First-principles data

According to r2SCAN+rVV10//rev-vdW-DF2, the reaction HCOOH* → COOH* + H* on Mo(110) precovered with 7.1 CO per nm² (1.12 nm² cell) (remark: the same calculation in rev-vdW-DF2 missed its lab check on clean surfaces' barriers; the barrier may be too high, as the path starts above the reactants' lowest state) has an energy barrier for the surface reaction from the adsorbed initial state of 0.56 eV, a reverse barrier referenced to the products adsorbed separately of 0.98 eV and a change in transition-state energy from the clean surface, with both energies relative to the gas of 0.36 eV.

According to RPBE//rev-vdW-DF2, the reaction TiCpCl3* → TiCpCl2* + Cl* on Al-terminated γ-TiAl(110) precovered with 17.5 Al per nm² (in-plane cell area 1.37 nm²) (remark: an adsorbed state may be short-lived) has an energy barrier for the surface reaction from the adsorbed initial state of 0.12 eV.

At the optB88-vdW//rev-vdW-DF2 level, SiF₃* dissociation to SiF₂* + F* at the (100) surface of rhodium (remark: the same calculation in rev-vdW-DF2 missed its lab check) shows an energy barrier for the surface reaction from the adsorbed initial state of 1.16 eV.

According to optB88-vdW//rev-vdW-DF2, the reaction CH3OH* → CH2OH* + H* on Ru(10-15) precovered with 1.2 dmbd per nm² (1.69 nm² cell, dmbd: 2,3-dimethylbutadiene) (remark: the same calculation in rev-vdW-DF2 missed its lab check on clean surfaces' barriers) has an energy barrier for the surface reaction from the adsorbed initial state of 0.48 eV and a reverse barrier referenced to the products adsorbed separately of 0.96 eV.

At the rev-vdW-DF2 level, the reaction Ir(C2H4)2(Cp)* → Ir(C2H4)2* + (Cp)* on Ir(111) precovered with 1.2 (Cp) per nm² (in-plane cell area 1.61 nm²) (remark: this method missed its lab check on clean surfaces' barriers; DFT didn't follow the whole path) shows an energy barrier for the surface reaction from the adsorbed initial state of 0.96 eV.

At the optB88-vdW//rev-vdW-DF2 level, the reaction Cu(P(CH3)3)(acac)* → Cu(P(CH3)3)* + acac* on Al-terminated θ-CuAl2(001) precovered with 5.5 CH3 per nm² (1.83 nm² cell, acac: acetylacetonate) (remark: the same calculation in rev-vdW-DF2 missed its lab check on clean surfaces' barriers; the surface itself rearranges; the layer rearranges into a higher form than its reference, and a lower one may exist; it may split as it lands; only an estimate, as no saddle converged) shows an energy barrier for the surface reaction from the adsorbed initial state of 0.09 eV.

According to r2SCAN+rVV10//rev-vdW-DF2, the reaction Ru(acac)2(CO)2* → Ru(CH3C(O)CC(CH3)O)(acac)(CO)2* + H* on Al-terminated RuAl(100) precovered with 22.3 Ru per nm² (1.61 nm² cell, acac: acetylacetonate) (remark: the same calculation in rev-vdW-DF2 missed its lab check on clean surfaces' barriers; may include the slab's own magnetism; the program warned about an electronic state; the search may have missed a lower arrangement of the layer) has an energy barrier for the surface reaction from the adsorbed initial state of 0.88 eV.

At the optB88-vdW//rev-vdW-DF2 level, adsorbed CF₂C(O)CHC(CF₃)O → adsorbed CF₂C(O)CC(CF₃)O + adsorbed H on η2-CuAl(001) with Al/Cu termination, lattice axes labelled so that b < c < a (remark: the same calculation in rev-vdW-DF2 missed its lab check) shows an energy barrier for the surface reaction from the adsorbed initial state of 1.78 eV.

At the optB88-vdW//rev-vdW-DF2 level, the reaction Mo(cyclo[CCHCHCHCH])(Cp)* → Mo(Cp)* + cyclo[CCHCHCHCH]* on Mo/Si-terminated tetragonal MoSi2(110) (remark: the same calculation in rev-vdW-DF2 missed its lab check; an adsorbate's ring lies on the surface, and has nearly left its metal; the saddle has no imaginary mode on a rigid slab) shows an energy barrier for the surface reaction from the adsorbed initial state of 0.81 eV.

At the RPBE//rev-vdW-DF2 level, the reaction Me-amd* → CH3CNCH3* + CH3N* on Al-terminated Ni2Al3(10-11) (Me-amd: N,N'-dimethylacetamidinate) shows an energy barrier for the surface reaction from the adsorbed initial state of 0.84 eV.

At the optB88-vdW//rev-vdW-DF2 level, the reaction Co(acac)2* → Co(CH3C(O)CHC(CH2)O)(acac)* + H* on Co/Si-terminated CoSi(100) precovered with 1.9 acac per nm² (1.56 nm² cell, acac: acetylacetonate) (remark: the same calculation in rev-vdW-DF2 missed its lab check on clean surfaces' barriers) shows an energy barrier for the surface reaction from the adsorbed initial state of 1.17 eV.

According to r2SCAN+rVV10//rev-vdW-DF2, the reaction IrCl(CO)3* → Ir(CO)3* + Cl* on Si-terminated IrSi(011) (axes b < a < c) precovered with 7.6 Cl per nm² (in-plane cell area 1.57 nm²) (remark: the same calculation in rev-vdW-DF2 missed its lab check on clean surfaces' barriers; a bond is so stretched that an adsorbate may be little more than its pieces; the layer rearranges into a higher form than its reference, and a lower one may exist; an adsorbed state may be short-lived; it may split as it lands; the barrier may be far too high, as the path may not begin at the reactant's lowest pose) has an energy barrier for the surface reaction from the adsorbed initial state of 0.86 eV.